Calculated properties

We ran PET-OMAD-S (machine-learned potential) on GaSrSb [No. 156] and found that its bulk modulus B0 is 38 GPa. We ran DFT (r2SCAN) on Al2BaS4 [No. 40] and found that its V/N is 26 Å³ per atom. When BaYAgSTeSe [Cmc21] is calculated with DFT (r2SCAN), the static dielectric constant κ is 16. We ran DFT (PBEsol) on TaYGe [No. 129] (in the unit cell of YZrGe) and found that its room-temperature resistivity is 74 uOhm cm. We ran rVV10 on ZrAs2O6F2 [No. 164] (at p = 4 GPa) and found that its V/N is 13 Å³ per atom. When FeNi2HgN [P4/mmm] (on the lattice of FeNi2ZnN) is calculated with PBEsol+SOC, the net magnetization is 0.4 Bohr magnetons per atom. We ran DFT-LDA on CdSnBr4 [C2/m] and found that its theoretical band gap is 1.9 eV. When ordered Ta1.5Nb1.5Ir [No. 155] is calculated with hybrid DFT (HSE06), the theoretical band gap is 0.0 eV. When RuAl [I41/amd] is calculated with DFT (r2SCAN), the (ρλ)_ab is 7.630 10⁻¹⁶ Ω m² and the c-axis resistivity–mean free path product is 14.24 10⁻¹⁶ Ω m². We ran DFT (PBEsol) on TiWTa2 [No. 225] (in the unit cell of Ta2WRu) (remark: doubtful) and found that its ⟨vF⟩ is 4.995 10⁵ m/s. We ran DFT (r2SCAN) on AlNiPSe [No. 160] and found that its density ρ is 4.166 g cm⁻³, its ⟨dNN⟩ is 2.272 Å, its cell parameter a is 3.853 Å, its c-axis lattice parameter is 18.20 Å and its ⟨d⟩ from the Ni site to its 4 NNs is 2.289 Å. We ran r²SCAN+D3(BJ) on CsRbKNaS2 [Pmm2] and found that its average high-frequency dielectric constant is 3.389 and its isotropically averaged refractive index n(λ → ∞) is 1.841.